Crystal, Symmetry, Method, Mean atomic volume [A^3/atom]
tetragonal VTi8, I4/mmm, PBEsol, 16.1
CuNb2Sb3, P-4m2, optB88-vdW, 20.6